DFT results

(Ta2O5)0.421(La2O3)0.167(SiO2)0.286(TiO2)0.127 glass; DFT-r2SCAN (remark: a learned potential made the glass); static dielectric constant 17.1
HfAlZrTiOx glass (Hf:Al:Zr:Ti = 45:26:22:7); DFT-r2SCAN (remark: a learned potential made the glass); static dielectric constant 19.9
(Nb2O5)0.143(TeO2)0.857 glass; DFT-r2SCAN (remark: a learned potential made the glass); static dielectric constant 25.3
Hf0.76Al0.14Si0.05Zr0.05O1.11N0.547 glass; DFT-r2SCAN (remark: a learned potential made the glass); static dielectric constant 21.7
SnO2–In2O3–Ga2O3 glass (81.7 mol% SnO2, 13 mol% In2O3, 5.3 mol% Ga2O3); DFT-r2SCAN (remark: a learned potential made the glass); static dielectric constant 15.4
amorphous Hf86Y14 oxynitride with 22% N; DFT-r2SCAN (remark: a learned potential made the glass); static dielectric constant 20.7
amorphous Ga39In39Zn22 oxide; DFT-r2SCAN (remark: a learned potential made the glass); static dielectric constant 13.0
(Y2O3)0.613(SrO)0.387 glass; DFT-r2SCAN (remark: a learned potential made the glass); static dielectric constant 16.5
Ge34Te27Se39 glass (at.%); DFT-r2SCAN (remark: a learned potential made the glass); static dielectric constant 14.0
(TiO2)0.757(Ga2O3)0.183(GeO2)0.059 glass; DFT-r2SCAN (remark: a learned potential made the glass); static dielectric constant 21.1
SiO2–GeO2 glass (89 mol% SiO2, 11 mol% GeO2); DFT-r2SCAN (remark: a learned potential made the glass); static dielectric constant 4.03
Al0.74Si0.26O1.375N0.17 glass; DFT-r2SCAN (remark: a learned potential made the glass); static dielectric constant 7.83
amorphous Zr63Al27Hf10 oxide; DFT-r2SCAN (remark: a learned potential made the glass); static dielectric constant 21.0
(HfO2)0.895(La2O3)0.105 glass; DFT-r2SCAN (remark: a learned potential made the glass); static dielectric constant 20.6
(Al2O3)0.471(SiO2)0.382(MgO)0.147 glass; DFT-r2SCAN (remark: a learned potential made the glass); static dielectric constant 7.49
As28Se72 glass (at.%); DFT-r2SCAN (remark: a learned potential made the glass); static dielectric constant 9.96
Zr0.63Hf0.25Lu0.12O1.534N0.271 glass; DFT-r2SCAN (remark: a learned potential made the glass); static dielectric constant 22.5
amorphous In68Sn32 oxide; DFT-r2SCAN (remark: a learned potential made the glass); static dielectric constant 15.2
amorphous Ge26Te49S25; DFT-r2SCAN (remark: a learned potential made the glass); static dielectric constant 16.8
Al0.44Hf0.24Si0.21Zr0.11O1.083N0.464 glass; DFT-r2SCAN (remark: a learned potential made the glass); static dielectric constant 13.8
amorphous Si73Al15Na12 oxide; DFT-r2SCAN (remark: a learned potential made the glass); static dielectric constant 4.66
amorphous Zr67Hf25Si8 oxide; DFT-r2SCAN (remark: a learned potential made the glass); static dielectric constant 20.2
Si43H32N25 glass (2.305 g/cc); DFT-r2SCAN (remark: a learned potential made the glass); static dielectric constant 8.32
Hf0.68Al0.18Zr0.14O1.437N0.315 glass; DFT-r2SCAN (remark: a learned potential made the glass); static dielectric constant 20.0